With RPBE, we obtain for MnPd (R-3m) (remark: not the ground state) a ΔHf of -0.1 eV per atom. With DFT-PBEsol, we obtain for Sn3GeSi2N8 (Pm) (remark: doubtful) a ΔHf of -0.3 eV per atom. With PBE+D3(BJ), we obtain for rhombohedral Sb2Se3 (R-3m) a ΔHf of -0.3 eV per atom. As measured, Sb2Se3 (Pnma) has a formation enthalpy of -30.5 kcal/mol (298 K, high-temperature calorimetry). With DFT-PBE, we obtain for F1 Lu3 Si2 (P-4m2) (remark: doubtful: it includes the strain energy of another functional's geometry) a ΔHf of -1.0 eV per atom.